Computed values

With r²SCAN+rVV10, we obtain for a surface Co atom (bonded to 7 Si, and to W of the adsorbate; 0.6 Å below the adsorbate-free surface's top heavy atom) beside reacted W(CO)6 (split into C5O5W (on Co and Si) and CO (on Co)) on clean CoSi₂(111) with the surface stacking sequence Si/Co/Si (coverage 0.91 per nm²) (remark: other products may be lower) a Co-Si bond length (min) of 2.21 angstrom, a maximum Co–Si bond length of 2.34 angstrom and a cobalt–tungsten bond distance to the adsorbate of 2.95 angstrom.